Simulation summary

Sc2Zr5Cd9 (P4/mmm) | r2SCAN | formation energy -0.15 eV per atom
Mg2Au2Sn (P-3m1) | r2SCAN | formation energy -0.44 eV per atom
tetragonal Mg-Ni compound MgNi (P4/mmm) | r2SCAN | formation energy -0.09 eV per atom
Cs3Ge3BrCl8 (Amm2) | r2SCAN+rVV10 | formation energy -1.55 eV per atom
tetragonal barium gallium germanide BaGa2Ge2 (I4/mmm) | r2SCAN+rVV10 | formation energy -0.41 eV per atom
orthorhombic LiAl7Si2N10 (Pca2_1) | r2SCAN | formation energy -1.52 eV per atom
orthorhombic Th2PoO6 (Imm2) | PBEsol | formation energy -2.98 eV per atom
hexagonal barium molybdenum antimonide Ba2Mo3Sb3 (P-6m2) | r2SCAN+rVV10 | formation energy -0.60 eV per atom
tetragonal RbTlI2Br2 (I4mm) | r2SCAN | formation energy -0.99 eV per atom
CoSb2-type RhP2 | r2SCAN | formation energy -0.74 eV per atom
rhombohedral lithium carbide LiC8 (R3m) | r2SCAN+rVV10 | formation energy 0.00 eV per atom
tetragonal Th2SiN2 (I4/mmm) | r2SCAN | formation energy -1.30 eV per atom
Si2B3O4N3 (P1) | r2SCAN | formation energy -2.16 eV per atom
cubic sodium zinc phosphide NaZnP (F-43m) | r2SCAN+rVV10 | formation energy -0.35 eV per atom
tetragonal CdBr2F8 (P4/mcc) | r2SCAN+rVV10 | formation energy -1.37 eV per atom
La2GeSiTe (R3m) | r2SCAN+rVV10 | formation energy -1.23 eV per atom
monoclinic SbB5As4O20 (C2) | r2SCAN+rVV10 | formation energy -1.80 eV per atom
monoclinic barium calcium molybdenum oxide Ba3CaMoO7 (P2_1) | r2SCAN | formation energy -2.80 eV per atom
rhombohedral sodium indium telluride NaInTe2 (R-3m) | r2SCAN+rVV10 | formation energy -0.70 eV per atom
trigonal Li-Cu-Zn compound Li2CuZn3 (P-3m1) | r2SCAN | formation energy -0.15 eV per atom
MoOsB2C (P63mc) | PBE | formation energy -0.07 eV per atom
orthorhombic barium cadmium telluride BaCdTe2 (Pnma) | r2SCAN | formation energy -1.30 eV per atom
hexagonal La-Ni-Be compound LaNiBe4 (P-6m2) | r2SCAN+rVV10 | formation energy -0.02 eV per atom
tetragonal barium magnesium telluride BaMgTe2 (I4/mcm) | r2SCAN+rVV10 | formation energy -1.52 eV per atom